First-principles data

When CoNiSi2Ge2 (P4mm, tetragonal) (1/1 SL) is calculated with PBE, the mass per unit volume is 6.205 g cm⁻³, the ⟨dNN⟩ is 2.375 Å, the unit-cell parameter a is 3.924 Å, the unit-cell parameter c is 5.545 Å, the average distance d_avg from Si to the 4 nearest atoms is 2.340 Å and the average distance d_avg from Ge to the 4 nearest atoms is 2.468 Å.